DFT results

Within r²SCAN+rVV10, a surface Hf atom (bonded to 6 O, and to O of the adsorbate; 1.8 Å below the adsorbate-free surface's top heavy atom; one of 2 alike) beside reacted BuPO3H2 (split into C4H10O3P (on Hf) and H (on O)) on hydroxylated monoclinic HfO2(-111), with 2.3 terminal OH and 2.3 bridging OH per nm² (coverage 0.76 per nm²) (remark: other products may be lower) is found to have a shortest bond length Hf-O of 2.10 Å, a longest bond length Hf-O of 2.25 Å and a bond length Hf-O (to the adsorbate) of 2.14 Å.